Calculations on Bi₂Zn₄CsAs (P4/mmm) with GGA-PBEsol yield a D(E) averaged from about 0.2 eV below to about 0.2 eV above E_F of 0.276 states/eV per atom.
Calculations on Ir2HgGa (Fm-3m) with MS-B86bl yield a theoretical energy gap of 0.00 eV.
Calculations on MoZnBa₂O₆ (Fm-3m) with HSE12s yield a theoretical minimum direct band gap of 4.008 eV.
Calculations on Co4P4Se3S (R3) with SCAN0 yield a theoretical minimum direct band gap of 3.224 eV.
With HLE17, we obtain for Zn₃HgS₂Se₂ (Pmm2) a hole effective mass m_h* harmonically averaged over directions of 0.438 m₀.
With vdW-DF-cx, we obtain for strontium nickel tungstate (I4/m) (uniaxial strain ∥ [001]: +2%) (remark: doubtful) an electron effective mass of 0.83 m₀.
Calculations on Nb5VCoAg (Pmm2) with GGA-PBEsol yield a minimum optical phonon frequency ω_min at the Γ point (imaginary modes negative) of 103.2 cm-1.
With r²SCAN, we obtain for stannite-type SnHgCu₂Te₄ a theoretical energy gap of 0.00 eV.
With GGA-PBEsol, we obtain for MnCo2Zn (Fm-3m) a formation energy per atom of 0.00 eV atom⁻¹.
Calculations on NiAgS₂ (P6₃/mmc) with v2-sregTM yield a theoretical energy gap of 0.00 eV.
Calculations on half-Heusler SnPtTi with GGA-PBEsol yield a bulk elastic modulus of 152 GPa.
Calculations on potassium tetrathioarsenate (I-42m) with r²SCAN yield a formation energy per atom of -0.93 eV atom⁻¹.
Calculations on Ni₂LuGe₂ (I4/mmm) with r²SCAN yield an average volume per atom of 15.4 A^3/atom.
With GGA-PBEsol, we obtain for Al₂Sc₂YN₅ (I4/mmm) a formation energy per atom of -1.51 eV atom⁻¹.
Measurements on Al0.5In0.5N (alloy, wurtzite, P63mc) find an optical gap of 2.56 eV (film, sputtered on sapphire, degenerate n-type 10^20-10^21 cm-3, Burstein-Moss shifted). With HSE, we obtain for AlInN₂ (P-3m1) a theoretical minimum direct band gap of 2.593 eV and a hole effective mass m_h* harmonically averaged over directions of 0.914 m₀.
Calculations on CaGe₂Te₃ (Immm) with DD-RSH-CAM yield a theoretical energy gap of 0.98 eV.